Computed values

According to r²SCAN, neodymium borate (space group Pnma, no. 62) has an rms vibrational amplitude of neodymium along a single axis at T = 0 K of 0.032 Å, an rms vibrational amplitude of boron along a single axis at T = 0 K of 0.052 Å and an rms vibrational amplitude of oxygen along a single axis at T = 0 K of 0.058 Å.